First-principles data

Crystal; System; Method; Remark; Result
alpha-quartz GeO2; interstitial Li diffusion, path: the lowest for long-range travel along one line, charge +1; HSE06; not checked against measurements; "lowest principal component of the activation elastic dipole tensor, transition state minus the orientation average of the ground state (positive if the crystal expands) -0.8 eV; intermediate principal value of the saddle-point elastic dipole tensor relative to the orientation-averaged ground state (positive = expansive) -0.7 eV; max. principal value of the migration dipole tensor, transition state minus orientational average of the ground state (> 0 for expansion) 1.9 eV"
single N-for-O substitution in amorphous-phase InGaZnO4; at an O site originally bonded to Ga at 1.92 Å, Zn at 2.00 Å, Ga at 2.11 Å, In at 2.25 Å, Fermi level at the conduction band minimum, against ½N2 and ½O2; DD-PBE0; "a learned potential made the glass; not checked against measurements, and a related check on crystals missed; one site in one model"; "E^f (q = +1) 6.18 eV; E^f (q = -1) 3.34 eV"